Calculated properties

compound, space group, system, method, remark, result
InGaS2, -, "sheet, -1.5% biaxial strain in its plane", PBEsol, -, E_strained − E_unstrained 4.395 meV per atom; mean in-plane 2D stress (positive = tensile) -1.432 N/m
trigonal ordered Mo₀.₅W₀.₅N, "P3m1, no. 156", -, PW91, doubtful: it includes the strain energy of another functional's geometry, relative energy taking the P6̄m2 atomic ordering with 12% unlike-species pairs as zero -1.342 meV per atom